Mg2RuZn3 (R-3m), (21-31) face by r²SCAN -> work function φ 4.0 eV